[PBEsol on rescaled r2SCAN geometries] Re (rhenium) [P6_3/mmc], freestanding [2-1-10]-oriented nanowire, 0.64 nm in diameter,, 6 atoms per unit cell: density of states at the Fermi level = 1.39 states/(eV atom)
[HSE06-D3(BJ)//r2SCAN+rVV10] clean InP(001)-2×4 with mixed dimers, reaction H2Se(g) → SeH* + H* (dissociative adsorption; SeH goes to the In atom and H to the P atom) at the two atoms of one dimer (bare In and bare P), 2.77 nm² cell (remark: its k-points omit Γ, so the gap may be too wide): calculated gap of the thin slab with its surface states (before the step) = 1.68 eV, highest occupied level of the slab (before the step, relative to vacuum) = -4.76 eV, lowest unoccupied level of the slab (before the step, relative to vacuum) = -3.08 eV, calculated gap of the thin slab with its surface states (at the transition state) = 1.71 eV, calculated gap of the thin slab with its surface states (with the products adsorbed) = 1.68 eV
[PBEsol on r2SCAN geometries] MoP (molybdenum phosphide) [P-6m2], lithium at an interstitial site (remark: not checked against measurements): solution energy (against bulk Li) = 1.86 eV
[PBEsol] VSi2 (vanadium disilicide) [P6_222], antisite mixing between the sublattices, LRO parameter η = 0.50 (η = 1 perfectly ordered, η = 0 random), spins initialized parallel (remark: the lattice partly rebuilt itself on relaxing; a cell changed shape, which a film might not allow): mean size of an atom's magnetic moment = 0.00 μB, largest size of an atom's magnetic moment = 0.21 μB
[RPBE ΔSCF on r2SCAN+rVV10 geometries] pristine ruthenium (0001) substrate, Co atom (bonded to 3 C and N, and to 2 Ru of the surface) of intact adsorbed Co(CO)3(NO), surface coverage 0.99 nm⁻² (remark: its lab check passed, but had no case like this; partly dissociated, with a bond stretched by over 18%; its calibration, in a metal, may not carry over; less sure for a transition metal in a compound): core-level Co 2p3/2 binding energy (from the Fermi level, calibrated to one measured line) = 779.21 eV
[ωB97X-D3(BJ)] activated complex in the gas-phase protolytic reaction between MoF5 and N2H4 that yields Mo(NH2NH)F4 and HF, doublet-state reaction: magnitude of the imaginary frequency = 670 cm-1, total Hirshfeld charge on the first reactant's atoms = -0.36 e, net spin population on the first reactant's atoms = 0.99
[PBEsol on HSE06 geometries] wurtzite gallium nitride [P6_3mc], technetium replacing gallium, charge +1, spin 1/2, about Cs symmetry, nucleus: Ga with 4 N at 1.93 to 1.97 Å, 3.26 Å from the atom with the most spin, mean of 2 alike: quadrupole coupling eQVzz/h of ⁶⁹Ga = 11.5 MHz, net spin on the atom (in its Voronoi cell) = 0.002 electrons
[LAK on r2SCAN geometries] In2O3 in the amorphous state, O atom (bonded to 3 In; 3.41 Å from the defect) at an O vacancy (charge +2; the missing O was bonded to 4 In; nearest metals In at 2.2 Å, In at 2.6 Å, In at 2.7 Å, In at 2.8 Å and In at 3.6 Å) (remark: such values missed their lab check; a learned potential made the glass; includes a lasting rearrangement of the glass): quadrupole coupling C_Q of ¹⁷O = 5.23 MHz
[r2SCAN] diamond-cubic germanium, vacancy-fluorine pair (Va_Ge–F_i), at the measured lattice, charge -1, C1 but nearly Cs symmetry, local vibrational mode: the only one, mainly a stretch of Ge-F (remark: the ground state's spin is unsure; another spin is lower in r2SCAN): share of the mode's kinetic energy (on the defect's F) = 0.81, share of the mode's kinetic energy (on a Ge 1.80 Å from the defect's F) = 0.18, angle of the motion from a ⟨111⟩ direction (for the defect's F) = 7 degrees
[optB86b-vdW on r2SCAN geometries] NiSi (nickel monosilicide) [Pnma], cadmium replacing silicon (remark: not checked against measurements): solution energy (against bulk Cd and bulk Si) = 1.45 eV
[rev-vdW-DF2] H2O/Rh(211) (methylcyclopentadienyl precoverage 1.7 nm⁻²), A = 1.78 nm² (remark: this method missed its lab check on clean surfaces; the layer rearranges into a lower form than its reference; the clean surface's cell may differ in width): change in adsorption energy from the clean surface (positive if weaker) = 0.12 eV
[rev-vdW-DF2 on r2SCAN+rVV10 geometries] SrTiO3 in the amorphous state, reaction Sr-O + H2 → Sr-H + H-O of one molecule with one Sr-O bond, for one 2.55 Å bond chosen for a low-energy transition state, attacked Sr bonded to 8 O, leaving O bonded to 2 Ti and 2 Sr at 99°, 118° and 155° to that bond (remark: barely checked against measurements; a learned potential made the glass; other bonds change too; probably about 0.2 eV too low, to judge by coupled cluster on molecules; the search is unsure in glasses with a metal; reducing the cations instead may be far more favourable; the attacked bond doesn't fully break): transition-state energy (relative to the free gas and the empty glass) = 0.54 eV, activation barrier (from the molecule's lowest state beside the bond) = 0.16 eV
[r2SCAN] amorphous oxide of Ga and Zn in the atomic ratio 5:1, Ga atom (bonded to 5 O; 2.42 Å from the defect) at interstitial H (charge -1; as a hydroxyl; nearest metals Ga at 2.4 Å, Ga at 2.6 Å, Ga at 2.7 Å, Zn at 3.0 Å and Ga at 3.2 Å) (remark: such values missed their lab check; a learned potential made the glass; metals trap two of the electrons): quadrupole coupling C_Q of ⁷¹Ga = -21.0 MHz, field-gradient asymmetry η = 0.30
[RPBE] individual B atom on the (211) surface of Mo (remark: the same calculation in r2SCAN+rVV10 missed its lab check on barriers; the saddle lies beneath the surface): hopping diffusion barrier in the second easiest direction = 1.685 eV
[DD-PBE0 on HSE06 geometries] β-gallium oxide [C2/m], calcium-indium pair (Ca_Ga–In_Ga), charge 0, spin 1/2, on the Ga site with 6 O at a mean 2.00 Å and the Ga site with 6 O at a mean 2.00 Å, about C1 symmetry, nucleus: Ga with 6 O at 1.93 to 2.06 Å, 2.06 Å from the atom with the most spin: quadrupole coupling eQVzz/h of ⁶⁹Ga = 16.6 MHz, net spin on the atom (in its Voronoi cell) = -0.005 electrons
[r2SCAN+rVV10] initially bare Nb(110), after adsorbing 6.5 I per nm², removal of one surface atom as NbI3(g), 0.92 nm² cell (remark: not checked against measurements; an upper bound): removal energy (at the easiest site found, with any ligands taken from the surface) = 8.49 eV